Calculated properties

Within mBEEF, a W_Nb center (site 2 of 2) in monoclinic Hf2Nb3C5 (space group C2/m, monoclinic) (1 in every 9 substituted) (remark: doubtful: it includes the strain energy of another functional's geometry) is found to have a substitution energy of 1.71 eV. Within PET-OMat-S (machine-learned potential), Cd substituting for Ag in Ag3NbS4 (space group P-43m) (1 in 12) is found to have a substitution energy of -0.10 eV. Within r²SCAN, a Pd_As center (6-fold site) in monoclinic arsenic triselenide (space group C2/m, monoclinic) (1 in every 12 substituted) (remark: doubtful: it includes the strain energy of another functional's geometry) is found to have a substitution energy of -0.11 eV. A Lu_La center in orthorhombic La2Au3GaAl4 (space group C222, orthorhombic) (1 in every 6 substituted) was studied in SevenNet-l3i5 (machine-learned potential), where its substitution energy equals 0.78 eV. A Hf_Sc center (site 2 of 2) in monoclinic Sc6GeSe2S3 (space group C2/m, monoclinic) (1 in every 18 substituted) was studied in SOGGA11 (remark: doubtful: it includes the strain energy of another functional's geometry), where its substitution energy equals 1.02 eV. Within MACE-MPA-0 (machine-learned potential), a Ge_Al center in tetragonal Ti2MnPt2CuAl2 (space group P-4m2, tetragonal) (1 in every 8 substituted) is found to have a substitution energy of 0.97 eV. A Sb_Ge center in orthorhombic MgPt7Ge2Bi2 (space group Fmmm, orthorhombic) (1 in every 4 substituted) was studied in HSE06, where its substitution energy equals -0.18 eV. Within PET-MAD-S 1.6 (machine-learned potential), a Pb_In center (next to 3 Cu, 6 In and 2 Ni) in trigonal NiCuIn3 (space group P3m1, trigonal) (1 in every 18 substituted) is found to have a substitution energy of 0.79 eV. Within HSE06, a Ge_Ga center (site 1 of 3) in orthorhombic In3Ga3As2Sb4 (space group Pmm2, orthorhombic) (1 in every 6 substituted) (remark: doubtful) is found to have a substitution energy of 1.24 eV. Within BEEF-vdW, a Cd_Ge center in orthorhombic copper germanium selenide (space group Imm2, orthorhombic) (1 in every 5 substituted) (remark: doubtful: it includes the strain energy of another functional's geometry) is found to have a substitution energy of -0.34 eV. Pb substituting for Sn (site 1 of 2) in Sn2GeSi11 (space group Cm) (1 in 6) was studied in OFR2 (remark: doubtful: it includes the strain energy of another functional's geometry), where its substitution energy equals 0.75 eV. Within r²SCAN, a K_Ba center in cubic Ba2MgUO6 (space group Fm-3m, cubic) (1 in every 8 substituted) is found to have a substitution energy of 4.50 eV. Within TM, an I_Te center (site 1 of 3) in orthorhombic Ag2SnTe3 (space group Fdd2, orthorhombic) (1 in every 12 substituted) (remark: doubtful: it includes the strain energy of another functional's geometry) is found to have a substitution energy of 0.12 eV. Ga substituting for Zn in Sr2ZnIn2 (space group C2/m) (1 in 6) was studied in r²SCAN+D3(BJ), where its substitution energy equals -0.52 eV. Within MACE-MPA-0 (machine-learned potential), W substituting for Fe (site 2 of 4) in Fe13Ge3 (space group Pm-3m) (1 in 26) is found to have a substitution energy of 0.16 eV. A W_V center in tetragonal Sc2VNi9 (space group P4/mmm, tetragonal) (1 in every 4 substituted) was studied in LDA (remark: doubtful: it includes the strain energy of another functional's geometry), where its substitution energy equals 0.41 eV. Within MACE-MPA-0+D3(BJ) (machine-learned potential), a Si_P center (next to 4 Al) in tetragonal GaAlPSb (space group P-4m2, tetragonal) (1 in every 8 substituted) is found to have a substitution energy of 1.52 eV. Within MACE-MPA-0 (machine-learned potential), Sc substituting for Ti in TiAl3 (space group C2/m) (1 in 9) is found to have a substitution energy of 0.25 eV. Within HSE06, Br substituting for S (site 5 of 5) in Pb2Sn2HgS5 (space group Cm) (1 in 15) (remark: doubtful: it includes the strain energy of another functional's geometry) is found to have a substitution energy of 0.20 eV. Within PET-OMAD-S (machine-learned potential), a Sn_In center in Bi2Te3-type indium(III) telluride (1 in every 14 substituted) (remark: doubtful: it includes the strain energy of another functional's geometry) is found to have a substitution energy of 0.07 eV. Within HSE06, an Al_Zn center in cubic zinc nitride (space group Ia-3, cubic) (1 in every 24 substituted) (remark: doubtful: it includes the strain energy of another functional's geometry) is found to have a substitution energy of -1.48 eV. A Sr_Ca center in tetragonal CaMgLa2 (space group P4/mmm, tetragonal) (1 in every 8 substituted) was studied in PBEsol, where its substitution energy equals 0.23 eV. K-site Rb (site 1 of 2) in monoclinic potassium lead zirconium selenide K2PbZrSe4 (space group No. 10) (1 of 8 replaced) was studied in HSE06 (remark: doubtful: it includes the strain energy of another functional's geometry), where its substitution energy equals 0.00 eV. Within PBEsol, a S_N center (site 2 of 5) in rhombohedral Hf3ZrTiN5 (space group R3m, rhombohedral) (1 in every 20 substituted) is found to have a substitution energy of 2.99 eV. A Co_Pd center in rhombohedral Pd2Sn4Sb (space group R-3m, rhombohedral) (1 in every 8 substituted) was studied in r²SCAN+rVV10 (remark: doubtful), where its substitution energy equals 1.25 eV. A Ga_Si center (next to 6 Co, 1 Fe and 6 Si) in rhombohedral FeCo3Si4 (space group R3, rhombohedral) (1 in every 16 substituted) was studied in PBEsol, where its substitution energy equals 0.93 eV. A Mn_Sn center in stannite copper cadmium tin sulfide (space group I-42m, tetragonal) (1 in every 4 substituted) was studied in HSE06 (remark: doubtful: it includes the strain energy of another functional's geometry), where its substitution energy equals 0.56 eV. Within r²SCAN+rVV10, a Pb_Tl center in rhombohedral SrTl2O2 (space group R-3m, rhombohedral) (1 in every 14 substituted) is found to have a substitution energy of 0.59 eV. A F_O center (site 4 of 8) in monoclinic Ca3LaTi4O12 (space group Pm, monoclinic) (1 in every 24 substituted) was studied in r²SCAN+D3(BJ)-ATM, where its substitution energy equals 0.40 eV. Within r²SCAN, Y substituting for Ca in Ca2LaAgF8 (space group I4/mmm) (1 in 4) is found to have a substitution energy of 1.00 eV. Within HSE06, an In_Zn center (6-fold site) in hexagonal TaZn2 (space group P63/mmc, hexagonal) (1 in every 24 substituted) is found to have a substitution energy of 0.32 eV. A Lu_Sc center in trigonal Sc2TiB6 (space group P-31m, trigonal) (1 in every 12 substituted) was studied in HSE06, where its substitution energy equals 0.90 eV.